Q: What does r2SCAN give for a pair of boron and hydrogen interstitials in Cu (space group Fm-3m) (108-atom host supercell, solutes separated by 5.08 Å, no host atom adjacent to both, 6 copper atoms around B and 6 around H) (remark: not checked against measurements; the lone B has another site of nearly the same energy)?
A: The Eb (positive if bound) is 0.000 eV.

Q: What does RPBE on rescaled r2SCAN geometries give for the H-O pair (interstitial H and interstitial O) in Al (space group Fm-3m) (108-site supercell, 2.64 Å apart, sharing 1 host neighbour, H beside 4 Al, O beside 4 Al) (remark: not checked against measurements; takes r2SCAN's k-mesh correction, which is too large for this functional)?
A: The Eb (positive if bound) is 0.060 eV.